Simulation summary

compound, space group, system, method, remark, result
"AlN(0001), with NH2 on three in four of the top Al atoms and NH3 on the rest, carrying the product of Mo(CO)6 → Mo(CO)5* + CO", -, "reaction Mo(CO)5* + H2 → Mo(CO)4(H2)* + CO, 1.00 nm² cell, gas at 10 Pa", transition-state theory on ωB97M-V//r2SCAN+rVV10, not checked against measurements; a lower path may exist; the ligand could probably leave far faster unaided; the polar slab has an unscreened field; the saddle may be that of another motion, log10 of the forward rate constant from the adsorbed state (s⁻¹) at 250 °C 2.3
gas-phase electron-impact dissociative ionization CrI3 + e⁻ → CrI2⁺ (rearranged) + I + 2e⁻, -, -, ωB97M-V//ωB97X-D3(BJ), "not checked against measurements; unsure, as CCSD(T) disagrees; includes a large, rough spin-orbit shift", thermodynamic threshold energy at 0 K 10.22 eV
the reaction Ti(C6H6)2(g) + 3 [Al(CH3)2Cl]2(g) + 9/2 H2(g) → Al3Ti(s) + 3 Al(CH3)Cl2(g) + 2 C6H6(g) + 9 CH4(g), -, -, rev-vdW-DF2, "this method missed its lab check, putting depositions too far uphill", "ΔEel for the reaction -3.11 eV; free energy of reaction, ΔGr, at 200 °C and a partial pressure of 1 bar for each gas -5.82 eV; free energy of reaction, ΔGr, at 300 °C and a partial pressure of 1 bar for each gas -6.49 eV; free energy of reaction, ΔGr, at 400 °C and a partial pressure of 1 bar for each gas -7.12 eV"
cubic Nb, #229, "in tension along [110], other stresses relaxed", PBEsol, -, "σ_true (tension, ε = 12.5%) 13.4 GPa"
CO2 on (010)-oriented ScSi with a mixed Sc/Si terminating layer (crystal axes chosen so that c < a < b), -, -, r2SCAN+rVV10//rev-vdW-DF2, the same calculation in rev-vdW-DF2 missed its lab check; the program warned about an electronic state, "adsorption energy E_ads (negative = bound) -2.44 eV; formation energy E_f with respect to gaseous H2O, CH4 and H2 -0.11 eV"
"SiHBr3(ads) on Si-terminated TiSi2(111), C54 phase", -, -, optB88-vdW//rev-vdW-DF2, "the same calculation in rev-vdW-DF2 missed its lab check on binding energies; some starts fell apart, so it may be short-lived", harmonic Gibbs free energy of adsorption at 10 Pa and 200 °C 0.71 eV; harmonic Gibbs free energy of adsorption at 10 Pa and 300 °C 0.97 eV; harmonic Gibbs free energy of adsorption at 10 Pa and 400 °C 1.22 eV
InGaZnO4 (R3m) with Nb on 6.25% of the Ga sites (7.7×10²⁰ cm⁻³), -, "crystal with Ga and Zn in separate layers, periodic array of neutral dopants, at the undoped r2SCAN lattice, site symmetry m, no spin-orbit coupling", TASK on r2SCAN geometries, "not checked against measurements; another form is close in energy, and other methods may prefer it", mean energy of the lowest majority-spin Nb d level in the conduction band (above the valence band edge) 3.08 eV; bottom of the lowest majority-spin Nb d level in the conduction band (above the valence band edge) 3.08 eV; top of the lowest majority-spin Nb d level in the conduction band (above the valence band edge) 3.08 eV; occupancy f of the lowest Nb-d level in the CB (majority spin) 100 %; share on Nb of the lowest majority-spin Nb d level in the conduction band 76 %
monoclinic HfO2, #14, "Rh substitutional on Hf, in its lowest form at each charge", r2SCAN, not checked against measurements, "lowest diagonal component of the elastic dipole tensor in its principal axes, for charge state -1 and a Fermi level at the valence band edge (positive if it swells the crystal) -7.3 eV; elastic dipole tensor, middle principal component, q = -1, EF at VBM, positive if the defect expands the lattice 0.7 eV; most positive principal value of the elastic dipole tensor for charge state -1, Fermi level pinned at the VBM (positive for an expansive defect) 5.9 eV"
clean (0001) surface of ruthenium, -, "reaction Ru(chd)(CO)3 → Ru(chd)(CO)3* (between the inhibitors; Ru(chd)(CO)3 = tricarbonyl(1,3-cyclohexadiene)ruthenium) at a full inhibitor layer of pyridine (bound by pyridine → pyridine*; 2.5 per nm²), 1.57 nm² cell", optB88-vdW//r2SCAN+rVV10, "not checked against measurements; the inhibitors move aside, over an unknown barrier; the top may be a constrained point on the way into the layer", "transition-state level, with the zero of energy at the separated reactants 0.70 eV; transition-state energy relative to the adsorbed state 1.48 eV"
hydroxylated m-ZrO2(-111) with 4.5 bridging OH/nm², -, "reaction [C2H3O2]* + MoCl5 → Cl* + [C2H3O2]MoCl4* at a full inhibitor layer of acetic acid (bound by AcOH + OH* → C2H3O2* + H2O; 4.5 per nm²), less one molecule per cell,, 1.33 nm² cell, gas at 10 Pa", transition-state theory on rev-vdW-DF2//r2SCAN+rVV10, "not checked against measurements; from a constrained structure, not a true saddle; in the adsorbed product the ligand only bridges to the surface; the product can fall back, so it assumes a further step that takes 1 s; the true top may be higher; with estimated vibrations", "log10 of net reaction events per site per second at 250 °C, disregarding competing reactions -5.9; log10 of net reaction events per site per second at 400 °C, disregarding competing reactions -7.7; log10 of net reaction events per site per second at 550 °C, disregarding competing reactions -8.8"
wurtzite-phase AlN (0001) layer between two grounded O-terminated IrO2 (101) contacts, -, "8 cation planes thick, rutile IrO2 strained to fit the film, single domain, polarized from bottom to top, with one N moved from the film's outermost layer into the electrode at the bottom interface, one per 50 Å², neutral cell", PBEsol with a finer k-mesh on r2SCAN+rVV10 geometries, not checked against measurements; an electrode reconstructed; the vacancy moved or changed its form; the defect is spread over several sites, "energy with that N displaced into the electrode, relative to leaving it in place -1.00 eV"
hexagonal VSi2, #180, P interstitial defect, LAK + defect scattering theory, "not checked against measurements; only the initial slope, as a whole at.% may add far less", direction-averaged residual resistivity per atomic percent in the dilute limit 76.6 μΩ cm per at.%
the aqueous cleavage of the Si-N bond of Si(NH2)3-N(SiH3)2 (a cluster model of silicon nitride) by HF2⁻ with NH4⁺, -, "3 further explicit waters, etchant at 1 mol/L, its parts already together, associative path", ωB97M-V/C-PCM//B3LYP-D4, this method missed its lab check, "Int3 adduct free energy vs. free reactants (25 °C) -45.5 kJ/mol; Gibbs energy ΔG of the fourth TS (silicon–nitrogen bond cleavage and hydrogen transfer) relative to the separate reactants at 25 °C 36.0 kJ/mol; relative Gibbs energy of the post-reaction complex (25 °C, separated reactants as zero) -64.2 kJ/mol"
cubic AlNi, #221, "in shear on (112) along [-1-11], other stresses relaxed", r2SCAN, not checked against measurements, engineering shear strain at peak shear stress 38.5 %
amorphous InGaZnO4, -, "Ga atom (bonded to 4 O; 3.89 Å from the defect) at interstitial H (charge -1; as H on metal; nearest metals Zn at 1.7 Å, In at 2.1 Å, Zn at 2.9 Å, Ga at 3.0 Å and In at 3.2 Å)", r2SCAN, such values missed their lab check; a learned potential made the glass; usually not the lowest form at this charge; includes a lasting rearrangement of the glass, gallium-71 quadrupolar coupling C_Q 9.3 MHz; quadrupolar asymmetry parameter ηQ 0.81
O vacancy near the interface of SiO2 on relaxed Si0.25Ge0.75(001), -, "0.1 Å into the Si0.25Ge0.75 from interface 1, total charge 0, reaction: Si-Si + H2 → Si-H + H-Si", HISS, one path at one site in one model; not checked against measurements, ETS − EFS 1.98 eV
In-doped wurtzite Al0.67Sc0.33N with In on 2.08% of cation sites, -, "stress-free, one quasi-random Al31Sc16InN48 cell, lowest unconstrained path found for polarization reversal in 48 formula units", r2SCAN+rVV10, not checked against measurements, polarisation switching barrier 68.8 meV per formula unit
4H-SiC, -, "W interstitial defect, 4H polytype, charge +3, spin 1/2, about Cs symmetry, nucleus: Si with 3 C at 1.75 to 1.91 Å and 1 W at 2.25 Å, 2.25 Å from the atom with the most spin", HSE06, the isotropic part lacks core polarization, eigenvalue of A(²⁹Si) closest to zero 6.08 MHz; ²⁹Si hyperfine parameter A2 (principal values ordered by magnitude) 6.72 MHz; largest-magnitude principal value of the ²⁹Si hyperfine tensor 9.23 MHz
tetragonal NbAl3, #139, "W substitutional on Al, the 2b Al site, D022 structure", RPBE, it's magnetic in only some functionals, "μ_W of the defect atom (local, > 0 if aligned with the cell moment) 0.00 μ_B"
cubic Mo, #229, "atomic F adsorbate on the (110)-oriented surface, unreconstructed, with the step along [1-11], on the vicinal (5 4 -1) surface with terraces 11.5 Å wide, one F per 8.1 Å of step, with F at the step, bonded to 2 Mo of the terrace and 1 Mo of the step's foot", PBEsol, -, height h above the ideal (unrelaxed) step edge -0.73 Å; Δx from the unrelaxed step edge (+x towards the lower terrace) 3.27 Å; minimum F-Mo distance 2.10 Å
SiO2 on 4H-SiC(0001) and (000-1), -, added F atom (bonded to 1 Si at 1.57 Å; 3.3 Å into the amorphous SiO2 from the interface at the Si face (0001) of 4H-SiC) at an O dangling bond (backed by one Si) with F in place of the O (charge 0; 3.3 Å into the amorphous SiO2 from the interface at the Si face (0001) of 4H-SiC) in a stack, r2SCAN ΔSCF on HSE06 geometries, atoms' shifts narrowly missed their lab check; one small model of the interface, "F 1s binding energy relative to the 4H-SiC valence band maximum, calibrated to one measured line 685.29 eV"
a-InGaZnO (In:Ga:Zn = 1:2:1), -, "O atom (bonded to 3 Ga at 1.87 to 2.00 Å), defect-free, quenched sample 3", r2SCAN with semicore states, such values missed their lab check; a learned potential made the glass, oxygen-17 quadrupolar coupling C_Q 5.82 MHz
tetragonal Al2Cu, #140, "(100) surface, outer planes as cut: Al2/Al2/Cu2/Al2 at depths of 0.0/1.1/2.1/3.0 Å, axes: 6.0 × 6.0 × 4.9 Å", RPBE//rev-vdW-DF2, not checked against measurements, specific surface energy (at mid-range chemical potentials) 1.09 J/m^2
a-InGaZnO (In:Ga:Zn = 5:1:3), -, "Ga atom (bonded to 4 O; 3.24 Å from the defect) at an O vacancy holding one H (charge -1; as H on metal; the missing O was bonded to 1 Ga and 2 Zn; nearest metals Zn at 2.0 Å, Zn at 2.0 Å, Ga at 2.1 Å, In at 2.6 Å and Ga at 3.3 Å)", r2SCAN, "such values missed their lab check; a learned potential made the glass; metals trap two of the electrons, and in HSE06 such forms are almost never as stable as charge +1", gallium-71 quadrupolar coupling C_Q -9.6 MHz; quadrupolar asymmetry parameter ηQ 0.80